{"formula": "Al4PNSb2", "sg": "P-4m2", "xc": "DFT-LDA", "C33 [GPa]": 99.27, "C44 [GPa]": 45.75, "isotropic Poisson ratio (VRH)": 0.304, "aggregate compressional wave velocity V_P [km/s]": 5.548, "isotropic aggregate V_S [km/s]": 2.946, "Θ_D (elastic) [K]": 359.3}
{"formula": "rhombohedral AcRhH6", "sg": "R-3m", "xc": "DFT (PBEsol)", "C33 [GPa]": 99.68, "C44 [GPa]": 41.46, "isotropic Poisson ratio (VRH)": 0.230, "aggregate compressional wave velocity V_P [km/s]": 4.141, "isotropic aggregate V_S [km/s]": 2.452, "Θ_D (elastic) [K]": 380.0}
{"formula": "trigonal HfTiSe2Te2", "sg": "P-3m1", "xc": "optB88-vdW", "C33 [GPa]": 40.04, "C44 [GPa]": 12.85, "isotropic Poisson ratio (VRH)": 0.236}
{"formula": "tetragonal K4OCl2", "sg": "I4/mmm", "xc": "N12", "C33 [GPa]": 32.41, "C44 [GPa]": 8.99, "isotropic Poisson ratio (VRH)": 0.244, "aggregate compressional wave velocity V_P [km/s]": 3.943, "isotropic aggregate V_S [km/s]": 2.293, "Θ_D (elastic) [K]": 245.3}
{"formula": "tetragonal CuHf2P3", "sg": "P-4m2", "xc": "HSE06 hybrid DFT", "C33 [GPa]": 223.1, "C44 [GPa]": 15.14, "isotropic Poisson ratio (VRH)": 0.351, "aggregate compressional wave velocity V_P [km/s]": 4.756, "isotropic aggregate V_S [km/s]": 2.276, "Θ_D (elastic) [K]": 299.6}
{"formula": "CaVB4", "sg": "P6/mmm", "xc": "HSE06 hybrid DFT", "C33 [GPa]": 389.7, "C44 [GPa]": 168.9, "isotropic Poisson ratio (VRH)": 0.126, "aggregate compressional wave velocity V_P [km/s]": 10.76, "isotropic aggregate V_S [km/s]": 7.036, "Θ_D (elastic) [K]": 1083}
{"formula": "rhombohedral ordered Sr0.5Ca0.5Te", "sg": "R-3m", "xc": "DFT (PBEsol)", "C33 [GPa]": 60.38, "C44 [GPa]": 31.24, "isotropic Poisson ratio (VRH)": 0.245, "aggregate compressional wave velocity V_P [km/s]": 3.825, "isotropic aggregate V_S [km/s]": 2.222, "Θ_D (elastic) [K]": 227.4}
{"formula": "rhombohedral Pb3MgS4", "sg": "R-3m", "xc": "DFT (PBEsol)", "C33 [GPa]": 99.28, "C44 [GPa]": 46.30, "isotropic Poisson ratio (VRH)": 0.286, "aggregate compressional wave velocity V_P [km/s]": 3.950, "isotropic aggregate V_S [km/s]": 2.164, "Θ_D (elastic) [K]": 250.3}
{"formula": "tetragonal TiVW", "sg": "P4/nmm", "xc": "DFT (PBEsol)", "C33 [GPa]": 245.5, "C44 [GPa]": 27.96, "Drude ħω_p (rms average over x, y and z) [eV]": 5.470, "Drude ħω_p (ab-plane component) [eV]": 6.121, "Drude plasma frequency for light polarized along c [eV]": 3.849, "ρ × λ (directional average) [10⁻¹⁶ Ω m²]": 5.889}
{"formula": "hexagonal HfPtZn4", "sg": "P6/mmm", "xc": "DFT (PBEsol)", "C33 [GPa]": 240.9, "C44 [GPa]": 47.63, "Drude ħω_p (rms average over x, y and z) [eV]": 4.690, "Drude ħω_p (ab-plane component) [eV]": 4.370, "Drude plasma frequency for light polarized along c [eV]": 5.273, "ρ × λ (directional average) [10⁻¹⁶ Ω m²]": 16.33}
{"formula": "hexagonal La2PtCuGe2", "sg": "P-6m2", "xc": "DFT (PBEsol)", "C33 [GPa]": 102.2, "C44 [GPa]": 39.71, "Drude ħω_p (rms average over x, y and z) [eV]": 2.943, "Drude ħω_p (ab-plane component) [eV]": 3.498, "Drude plasma frequency for light polarized along c [eV]": 1.235, "ρ × λ (directional average) [10⁻¹⁶ Ω m²]": 20.53}
{"formula": "tetragonal Rb2Ca2SbBi", "sg": "P4mm", "xc": "DFT (PBEsol)", "C33 [GPa]": 29.06, "C44 [GPa]": 6.42, "isotropic Poisson ratio (VRH)": 0.280, "aggregate compressional wave velocity V_P [km/s]": 2.796, "isotropic aggregate V_S [km/s]": 1.546, "Θ_D (elastic) [K]": 149.2}